PBEsol on HSE06 geometries run on zinc-blende GaP in F-43m, Si on Ga's site next to interstitial H, charge +1, spin 1/2, about C3v symmetry, nucleus: P with 1 H at 1.62 Å and 3 Ga at 2.34 Å, with the most spin (remark: this charge is never the stable one; the isotropic part lacks core polarization; in a test radical the isotropic part was over 25% off the all-electron value) finished: A_iso(³¹P) = 260 MHz, ³¹P anisotropic hyperfine coupling constant b (A∥ = a + 2b) = 137 MHz
PBEsol on HSE06 geometries run on hafnon (hafnium orthosilicate), P_Si-B_Si pair, charge +1, spin 1/2, about Cs symmetry, nucleus: P with 4 O at 1.54 Å, part of the defect, 5.03 Å from the atom with the most spin (remark: the isotropic part lacks core polarization; in a test radical the isotropic part was over 25% off the all-electron value) finished: A_iso(³¹P) = -0.42 MHz, ³¹P anisotropic hyperfine coupling constant b (A∥ = a + 2b) = 0.25 MHz
DD-PBE0 on HSE06 geometries run on zinc-blende InP in F-43m, Se on P's site next to a vacancy of In, charge -1, spin 1/2, about Cs symmetry, nucleus: P with 3 In at 2.51 to 2.53 Å, 4.02 Å from the atom with the most spin, mean of 2 alike (remark: the isotropic part lacks core polarization) finished: A_iso(³¹P) = 59.6 MHz, ³¹P anisotropic hyperfine coupling constant b (A∥ = a + 2b) = 9.07 MHz
HSE06 hybrid DFT run on wurtzite GaN in P63mc, Ca on Ga's site next to P on N's site, charge 0, spin 1/2, about C3v symmetry, nucleus: P with 3 Ga at 2.23 Å and 1 Ca at 2.61 Å, part of the defect and with the most spin (remark: the isotropic part lacks core polarization) finished: A_iso(³¹P) = 102 MHz, ³¹P anisotropic hyperfine coupling constant b (A∥ = a + 2b) = 244 MHz